Simulation summary

r²SCAN gives O-site As at a full basal ⟨a⟩ screw dislocation in ZnO (zinc oxide) (P6₃mc) (Burgers vector 1/3⟨11-20⟩, line along ⟨11-20⟩, core structure: shuffle set, in the middle of a six-membered ring, one defect per 12.9 Å of line) a nearest-neighbor distance of As in bulk, q = +1 of 2.38 Å, a Lowdin charge of As, bulk defect in charge state +1 of -0.87 e and a Hirshfeld magnetic moment of As in the bulk in charge state +1 of 0.88 μB.